Computed values

r2SCAN+rVV10 predicts that C24H16N2 (Cm) has an elastic constant (C44) of 5.5 GPa, an elastic constant (C55) of 7.8 GPa, an elastic constant (C66) of 6.1 GPa, an elastic constant (C15) of 7.7 GPa, an elastic constant (C25) of -1.2 GPa and an elastic constant (C35) of 1.0 GPa.
HSE gives Ca3CePu2N6 (C2/m) a calculated band gap of 1.34 eV.